Simulation summary

## Ba$_{2}$Zn, slab model of the (110) surface, thickness ≈ 12 Å, Sr substituted for the outermost Ba
HSE06 hybrid DFT results
density of states within about 0.2 eV of the Fermi level: 0.800 states/eV per atom

## CrRhAs(10-10) slab (P-62m), 22.1 Å thin film
AM05 results
remark: not the ground state
density of states within about 0.2 eV of the Fermi level: 0.791 states/eV per atom
spin polarisation near the Fermi level: 39.03 %
largest spin moment on one atom: 3.661 μB

## Rh$_{2}$Al$_{5}$ (P6$_{3}$/mmc)
DFT (PBEsol) results
formation energy: -0.75 eV/atom

## InSb$_{5}$Te$_{9}$ (P3m1), neutral Te vacancy (VTe) (site 4 of 9), 45-atom supercell, elemental reference states
DFT-LDA results
remark: doubtful: it includes the strain energy of another functional's geometry
formation energy: 1.58 eV

## La2PtAuZn4 (Amm2), Ni substituting for Pt, 1 in 4
r2SCAN+rVV10 results
density of states within about 0.4 eV of the Fermi level: 0.524 states/eV per atom

## orthorhombic bismuth ferrite(100) slab, 5.5 Å thin film
r2SCAN meta-GGA results
remark: not the ground state
surface energy: 0.61 J/m2

## TiTa$_{4}$Mn$_{5}$ (P4/mmm)
DFT (PBEsol) results
calculated band gap: 0.00 eV

## HfTiSnS6 (Cm), ultrathin sheet, 1 ML
HSE06+D3(BJ) results
calculated smallest direct gap: 1.819 eV